DFT results

We ran DFT (PBEsol) on TiCo2Si2 (I4/mmm) and found that its elastic constant C33 is 361.3 GPa, its elastic constant C44 is 89.54 GPa, its Drude plasma energy (mean over directions) is 4.372 eV, its Drude plasma energy (in the basal plane) is 3.672 eV, its Drude plasma energy (along c) is 5.511 eV and its resistivity times mean free path, ρλ (mean over directions) is 10.99 10⁻¹⁶ Ω m².
We ran DFT (PBEsol) on MoV4C4 (I4/m) and found that its elastic constant C33 is 625.2 GPa, its elastic constant C44 is 148.8 GPa, its Poisson's ratio (Hill average) is 0.226, its longitudinal speed of sound in a polycrystal is 8.915 km/s, its transverse speed of sound in a polycrystal is 5.306 km/s and its elastic Debye temperature is 817.3 K.
When Zn4VTi (P4/mmm) is calculated with HSE06 hybrid DFT, the elastic constant C33 is 144.2 GPa, the elastic constant C44 is 102.7 GPa, the Poisson's ratio (Hill average) is 0.264, the longitudinal speed of sound in a polycrystal is 5.325 km/s, the transverse speed of sound in a polycrystal is 3.016 km/s and the elastic Debye temperature is 410.5 K.
We ran DFT (PBEsol) on AgTaW2Mo4 (P4/mmm) and found that its elastic constant C33 is 351.9 GPa, its elastic constant C44 is 97.01 GPa, its Poisson's ratio (Hill average) is 0.336, its longitudinal speed of sound in a polycrystal is 5.316 km/s, its transverse speed of sound in a polycrystal is 2.640 km/s and its elastic Debye temperature is 351.1 K.
When Ti2Zr2C3 (R-3m) is calculated with DFT (PBEsol), the elastic constant C33 is 226.9 GPa, the elastic constant C44 is 38.34 GPa, the Poisson's ratio (Hill average) is 0.310, the longitudinal speed of sound in a polycrystal is 6.797 km/s, the transverse speed of sound in a polycrystal is 3.569 km/s and the elastic Debye temperature is 505.8 K.
We ran DFT (PBEsol) on Al2CuPtTi2 (P-6m2) and found that its elastic constant C33 is 199.9 GPa, its elastic constant C44 is 45.09 GPa, its Drude plasma energy (mean over directions) is 4.070 eV, its Drude plasma energy (in the basal plane) is 2.481 eV, its Drude plasma energy (along c) is 6.115 eV and its resistivity times mean free path, ρλ (mean over directions) is 10.06 10⁻¹⁶ Ω m².
When HfNbS4 (P-6m2) is calculated with rVV10, the elastic constant C33 is 45.99 GPa, the elastic constant C44 is 5.34 GPa and the Poisson's ratio (Hill average) is 0.312.
When Ni2Ru2Mo (I4mm) is calculated with DFT (PBEsol), the elastic constant C33 is 363.1 GPa, the elastic constant C44 is 181.9 GPa, the Poisson's ratio (Hill average) is 0.310, the longitudinal speed of sound in a polycrystal is 6.354 km/s, the transverse speed of sound in a polycrystal is 3.331 km/s and the elastic Debye temperature is 476.9 K.